Ru(0001) surface with a full monolayer of hydrogen adsorbed at fcc sites, reaction H2 → H* + H*, surface cell area 1.01 nm², p = 10 Pa
functional: transition-state theory on r2SCAN+rVV10
remark: this method missed its lab check on barriers
Arrhenius activation energy referenced to the adsorbed state at 250 °C: 0.65 eV
log10 of the forward prefactor in s⁻¹ at 250 °C, with the adsorbed state as the initial state: 9.1
common logarithm of the forward reaction rate coefficient (per second, from the adsorbed state) at 250 °C: 2.8
lg of the reactive collision probability at the surface at 250 °C: -9.0

MoF6/H:4H-SiC(0001), with each top-layer Si bonded to a single H, coverage 1.02 × 10¹⁴ cm⁻², molecular state
functional: r2SCAN+rVV10
remark: the gap nearly closes, so it's sensitive to the cell and method
slab deformation energy: 0.00 eV
distortion energy of the adsorbate, E_dist,ads: 0.00 eV
interaction energy between the deformed adsorbate and the deformed surface: -0.24 eV
nonlocal vdW term of the adsorption energy: -0.19 eV

gas-phase dissociation RhCp(CO)2 → Rh(CO)2 + Cp
functional: ωB97M-V//ωB97X-D3(BJ)
remark: not checked against measurements
bond dissociation energy D_0: 3.73 eV

cubic InP (F-43m, cubic), V_In–V_P complex, charge -1, spin 1/2, about C3v symmetry, nucleus: In with 3 P at 2.53 to 2.54 Å, with the most spin, mean of 3 alike
functional: r2SCAN on HSE06 geometries
remark: this charge is never the stable one; the isotropic part lacks core polarization; in a test radical the isotropic part was over 25% off the all-electron value
Fermi contact hyperfine parameter a of ¹¹⁵In: 300 MHz
anisotropic ¹¹⁵In hyperfine interaction constant b (A∥ = a + 2b): 54.0 MHz

TiCl4 adsorbed on the clean MgO(100) surface, coverage 0.71 × 10¹⁴ cm⁻², molecular state
functional: rev-vdW-DF2//r2SCAN+rVV10
remark: not checked against measurements; a bond of the surface opens
adsorption energy E_ads (negative = exothermic): -1.89 eV

a-InGaZnO4 cooled at a rate of 270 × 10¹² K/s, O atom (bonded to 2 In and 1 Ga; 3.28 Å from the defect) at an O vacancy (charge +2; the missing O was bonded to 1 In, 1 Ga and 1 Zn; nearest metals In at 1.9 Å, Zn at 2.0 Å, Ga at 2.5 Å, Ga at 3.1 Å and Ga at 3.3 Å)
functional: HSE06 on r2SCAN geometries
remark: such values missed their lab check; a learned potential made the glass
nuclear quadrupole coupling constant C_Q of ¹⁷O: -4.95 MHz

hexafluoroacetylacetone (enol) adsorbed on fluorinated monoclinic HfO2(001), with 7.6 bridging F per nm², coverage 0.95 per nm², reacted: split into C5HO2F6 (on Hf) and H (on O), 1 O-H bond opened
functional: rev-vdW-DF2//r2SCAN+rVV10
remark: not checked against measurements; one of several forms of this termination; the surface is metastable, as it has a lower form; other products may be lower
reactive adsorption energy relative to the gas-phase molecule (negative = exothermic): -1.22 eV

β-WB, (111) single crystal, in-plane transport perpendicular to [10-1], fully diffuse surface scattering (p = 0)
functional: r2SCAN + a Boltzmann size-effect model
remark: not checked against measurements; its bulk resistivity comes from a calculation that missed its lab check
line resistivity at 295 K (5 nm CD, aspect ratio 1): 27.6 μΩ cm
line resistivity at 295 K (10 nm CD, aspect ratio 1): 19.7 μΩ cm
line resistivity at 295 K (20 nm CD, aspect ratio 1): 15.9 μΩ cm